DFT results

| compound | space group | case | method | remark | result |
|---|---|---|---|---|---|
| wurtzite AlN with 8.33% B on the cation sublattice, the B atoms occupying only every other basal plane | - | stress-free, Al44B4N48 cell, lowest unconstrained path found for polarization reversal in 48 formula units | DFT-LDA | not checked against measurements | switching barrier Eb 87.7 meV per formula unit |
| NH2NH adsorbed on Mo(110) precovered with 6.2 O per nm² | - | 1.12 nm² cell | rev-vdW-DF2 | - | smallest bond length between N of the adsorbate and Mo of the surface 2.12 Å; nitrogen–hydrogen bond length in the adsorbate 1.03 Å; d_N–N of the adsorbed species 1.45 Å |
| low-density a-InGaZnO4 (ρ = 5.24 g/cm³) | - | H atom (neighbours Ga at 1.64 Å (which has 3 O), Ga at 1.84 Å (3 O); nearest O at 2.67 and 2.81 Å) at an O vacancy holding one H (charge -1; as H on metal; the missing O was bonded to 2 Ga and 1 Zn; nearest metals Ga at 1.8 Å, Ga at 1.9 Å, Zn at 2.4 Å, Zn at 3.1 Å and Zn at 3.3 Å) | r2SCAN meta-GGA | such values missed their lab check, which had only other elements; a learned potential made the glass; metals trap two of the electrons, and in HSE06 such forms are almost never as stable as charge +1 | ²H quadrupole coupling constant C_Q 0.061 MHz; asymmetry parameter η of the electric field gradient tensor 0.38 |
| the Σ5 (430)/(100)[001] asymmetric tilt grain boundary in rock-salt TiN | - | - | RPBE | not checked against measurements | grain boundary formation energy 1.668 J/m^2 |
| cubic NiAl (nickel monoaluminide) | No. 221 | Al on Ni's site paired with interstitial Ni, lowest such form found | PBEsol + dilute-defect thermodynamics with r2SCAN vibrations | not checked against measurements | log10 of the equilibrium defect site fraction (per lattice site) at 400 °C, on-stoichiometry -34.9; log10 ceq (per lattice site) at 400 °C, Al-rich by 0.2 at.% -31.9; log10 ceq (per lattice site) at 400 °C, Ni-rich by 0.2 at.% -36.3 |
| the reaction AlH(hfac)* → AlH* + hfac* on Rh(111) | - | hfac: hexafluoroacetylacetonate | harmonic transition-state theory on optB88-vdW//rev-vdW-DF2 | the same calculation in rev-vdW-DF2 missed its lab check on barriers; only an estimate, as no saddle converged | log10 of the forward rate constant in s⁻¹ at 200 °C -4.9; log10 of the forward rate constant in s⁻¹ at 300 °C -1.7; log10 of the forward rate constant in s⁻¹ at 400 °C 0.6; log10(k_rev/s⁻¹) at 300 °C, per site at unit coverages 9.7 |
| gaseous Ta(SiMe3)F4⁺ | - | doublet, rearranged, cation of: tetrafluoro(trimethylsilyl)tantalum | ωB97X-D3(BJ) | - | Ta Hirshfeld charge 1.03 e; min. signed Hirshfeld charge on one F atom -0.17 e; most positive Hirshfeld charge on a single F atom -0.10 e; net Hirshfeld spin population at the Ta site 0.90; lowest Hirshfeld spin population on a single F atom 0.01; highest F Hirshfeld spin population 0.03 |
| gas-phase dissociation SnMe3(NH2) → SnMe3 + NH2 | - | - | B2GP-PLYP-D3(BJ)//ωB97X-D3(BJ) | not checked against measurements | BDE(0 K) 3.28 eV |
| NH3 on fluorinated bixbyite In2O3(111) (10.1 F/nm²) | - | coverage 0.56 per nm², intact | r2SCAN+rVV10 | one of several forms of this termination; a bond of the surface opens | adsorbate net charge from Bader analysis 0.19 e; vacuum energy level shift on adsorption -0.50 eV |
| SiBrCl2 adsorbed on Si-terminated hexagonal MoSi2(10-11) | - | - | rev-vdW-DF2 | this method missed its lab check | formation energy ΔEf with respect to gaseous HCl, SiH4, HBr and H2 -3.09 eV |
| gas-phase reaction MoO(OtBu)4 → MoO(OH)(OtBu)3 + Me2C=CH2 | - | - | transition-state theory on r2SCAN-D4//PBE0-D3(BJ) | not checked against measurements | log10(k∞/s⁻¹) at 200 °C -4.6; log10(k∞/s⁻¹) at 300 °C -1.3; log10(k∞/s⁻¹) at 400 °C 0.9 |
| V_O with 2 added F near the a-HfO2/a-In2O3 interface | - | 1.3 Å into the amorphous In2O3 from interface 1 | HISS | one site in one model; shallow levels aren't counted | only stable charge state within the gap of amorphous In2O3 0.00 e |
| clean silicon (001) surface with a 2×1 reconstruction | - | reaction N (adatom) + Si (top layer) → N (top layer) + Si (adatom) (an adatom's exchange into the top layer), 2.36 nm² cell | r2SCAN+rVV10 | not checked against measurements; a bare dimer is flat rather than buckled in some state | reaction energy 0.76 eV; reaction energy for forming the product at the most favorable site found 0.36 eV |
| hydrogen-passivated Si(100)-2×1 surface with a single H on every dimer atom | - | O atom (in C5H9O2; bonded to C, and to Si of the surface; accepting an H bond from O) of reacted acetylacetone (enol) (turned into C5H9O2 (with H from the slab, on Si)), coverage 0.85 per nm² | r2SCAN ΔSCF on r2SCAN+rVV10 geometries | not checked against measurements; other products may be lower | O 1s XPS chemical shift from O bound to C in gas-phase acetylacetone (Hacac) -0.88 eV; initial-state part of the O 1s shift (relative to O bonded to C in gaseous Hacac) 0.87 eV; final-state (screening) part of the O 1s shift (relative to O bonded to C in gaseous Hacac) -1.75 eV |
| β-Si3N4(0001) functionalized with NH2 at 6.0/nm² and NH at 6.0/nm² | - | gain peak (mostly the antisymmetric deformation of CH3 bonded to N) in the infrared difference spectrum (after less before, reacting groups only, field normal to the surface, 20 cm-1 line width) of the step N-H* + HfCp(NMe2)3 → N-Hf(C5H5)(NMe2)2* + HNMe2, 1.5 nm² cell | r2SCAN+rVV10 | such values missed their lab check in r2SCAN+rVV10; the product may have lower forms | harmonic frequency 1501 cm-1 |
| amorphous In-Ga-Zn oxide (In:Ga:Zn = 1:4:1) | - | Ga atom (bonded to 5 O; 3.45 Å from the defect) at interstitial H (charge -1; as a hydroxyl; nearest metals Ga at 2.4 Å, Ga at 2.5 Å, Ga at 2.9 Å, In at 3.1 Å and Ga at 3.3 Å) | r2SCAN meta-GGA | not checked against measurements; a learned potential made the glass; metals trap two of the electrons, and in HSE06 such forms are almost never as stable as charge +1; without the cell's charged background, about 0.2 eV higher per unit of positive charge; with the core hole its sign may differ | initial-state Ga 1s core-level binding energy shift relative to the Ga average in the defect-free film -0.45 eV; defect-induced initial-state shift in the Ga 1s binding energy of the same atom -0.03 eV |
| alpha-quartz silica | - | F(i)–Al(Si) pair, charge +1, spin 1/2, about C1 symmetry, nucleus: O with 2 Si at 1.59 to 1.63 Å, 2.62 Å from the atom with the most spin | HSE06 hybrid DFT | a lower, rearranged state exists; HSE06, which gave the structure, may spread the hole too far | isotropic hyperfine parameter a for ¹⁷O -0.63 MHz; anisotropic ¹⁷O hyperfine coupling constant b (A∥ = a + 2b) -3.90 MHz; CQ(¹⁷O) -5.21 MHz; ηQ 0.13; Voronoi spin population of the atom 0.020 electrons; p-orbital spin population in the atom's PAW sphere 0.019 electrons |
| reaction H2* → 2 H* on Si-terminated CoSi2(111) precovered with 16.1 Si per nm² | - | 1.12 nm² cell | RPBE//rev-vdW-DF2 | not checked against measurements | ΔE_rxn (species adsorbed separately) -0.63 eV |
| an isolated pair of neutral Ar and Xe atoms | - | lowest electronic state found, positive if the Xe end is positive | scalar-relativistic r2SCAN | - | dipole at 3.25 Å internuclear separation -0.14 D; dipole at 3.5 Å internuclear separation -0.07 D; dipole at 3.75 Å internuclear separation -0.04 D |
| monoclinic hafnium oxide | - | H(i)–F(i) pair, charge -1, spin 1/2, about C1 symmetry, nucleus: O with 4 Hf at 2.14 to 2.27 Å, 2.15 Å from the atom with the most spin | r2SCAN on HSE06 geometries | this charge is never the stable one | CQ(¹⁷O) 0.30 MHz; Voronoi spin population of the atom 0.076 electrons |
| loss of NH2 from gas-phase TiCl(NH2)2⁺ to form TiCl(NH2)⁺ | - | - | ωB97M-V//ωB97X-D3(BJ) | not checked against measurements | energy change on dissociation at 0 K 3.79 eV |
| Si dangling bond with three C back bonds near the interface of SiO2 on 4H-SiC{0001} polar faces | - | 0.8 Å into the 4H-SiC from interface 1, the Si face, (0001), of 4H-SiC against SiO2 | HSE06 hybrid DFT | one site in one model; this method failed its lab check | trap energy ET − EV for the +1/0 transition, with EV of 4H-SiC 1.72 eV; (+1/0) level below EC of 4H-SiC 1.41 eV; +1/0 CTL referenced to the VBM of amorphous SiO2 3.90 eV; Ec − E(+1/0), amorphous SiO2 3.58 eV; trap energy ET − EV for the 0/-1 transition, with EV of 4H-SiC 3.05 eV; (0/-1) level below EC of 4H-SiC 0.08 eV |
| wurtzite GaN with 16.7% B on the cation sublattice | - | (0001) film at +1% biaxial strain, one quasi-random Ga40B8N48 cell | DFT-LDA | the same calculation in r2SCAN+rVV10 missed its lab check | high-frequency dielectric constant perpendicular to the c axis 5.68; electronic contribution-only relative permittivity ε∞,33, 3 ∥ c 5.79 |
| gaseous BCl3(NCMe) | - | name: (acetonitrile)trichloroboron | binary-encounter-Bethe (BEB) theory on Hartree-Fock orbitals with an ωB97M-V threshold | not checked against measurements | electron collisional ionisation rate coefficient in a Maxwellian plasma with kT_e = 2 eV 3.6e-16 m³/s; electron collisional ionisation rate coefficient in a Maxwellian plasma with kT_e = 3 eV 3.2e-15 m³/s; electron collisional ionisation rate coefficient in a Maxwellian plasma with kT_e = 5 eV 2.2e-14 m³/s; electron collisional ionisation rate coefficient in a Maxwellian plasma with kT_e = 10 eV 1.2e-13 m³/s |
| (-111) crystal plane of beta-phase ZrF4, as a surface | - | reaction Zr* + 4 F* + SiI4(g) → Zr vacancy + ZrF3I(g) + SiFI3(g) at a top Zr atom (originally bonded to 6 F), 1.80 nm² cell | ωB97M-V//r2SCAN+rVV10 | r2SCAN+rVV10 missed its lab check on which materials etch | overall reaction energy per atom removed 2.52 eV |
| gaseous RhMe(CO)4⁻ | - | doublet, anion of: tetracarbonyl(methyl)rhodium | ωB97X-D3(BJ) | the ion is at best metastable | ZPE 1.787 eV |
| HBr adsorbed on a-Si2N2O (1.7 NH2 nm⁻², 3.4 OH nm⁻², 3.4 NH nm⁻²) | - | coverage 0.85 per nm², intact | r2SCAN+rVV10 | one small patch, and a learned potential made the glass; the surface is metastable, as it has a lower form; at best metastable, as a reacted form is lower in r2SCAN+rVV10 | adsorbate net charge from Bader analysis -0.05 e; vacuum energy level shift on adsorption 0.31 eV |
| InP (indium phosphide) | - | B(P) center, charge -2 | HSE06 hybrid DFT | - | B self-force constant (same in all directions) 12.5 eV/Å² |
| porous organosilicate glass (SiCOH) with two methyl groups to three Si (modelled as Si27C18O45H54) | - | one H2 molecule, at one cell's lowest site, centred 3.03 Å from the nearest atom of the undisturbed glass, closest contact H to O 2.82 Å | rev-vdW-DF2 on r2SCAN+rVV10 geometries | not checked against measurements; the glass is a bond-switching model | incorporation energy E_inc (free-gas reference, negative means bound) -0.08 eV |
| Ru(0001), with a full layer of H in fcc hollows | - | O atom (in HO4Ru; bonded to H and Ru) of reacted RuO4 (turned into HO4Ru (with H from the slab, on Ru)), coverage 0.99 per nm² | PBEsol ΔSCF on r2SCAN+rVV10 geometries | its lab check passed, but had no case like this; other products may be lower | O 1s XPS peak position on a Fermi-referenced binding-energy scale calibrated with one measured line 530.71 eV |
| CH3C(CH)C(CH2)CH3_ads → CH3C(C)C(CH2)CH3_ads + H_ads step on the Ru/Si-terminated surface of CsCl-type RuSi(110) | - | - | harmonic transition-state theory on rev-vdW-DF2 | this method missed its lab check on barriers | log10 of the forward rate constant in s⁻¹ at 200 °C 9.3; log10 of the forward rate constant in s⁻¹ at 300 °C 10.2; log10 of the forward rate constant in s⁻¹ at 400 °C 10.8; log10(k_rev/s⁻¹) at 300 °C, per site at unit coverages 10.4 |
| amorphous Ga-Zn-O with Ga:Zn = 1:5 | - | Zn atom (bonded to 4 O at 1.93 to 2.11 Å) (the higher in coupling of 2 such), defect-free, quenched sample 1 | r2SCAN meta-GGA | such values missed their lab check; a learned potential made the glass | electric quadrupole interaction constant C_Q(⁶⁷Zn) 29.3 MHz; asymmetry parameter η of the electric field gradient tensor 0.48 |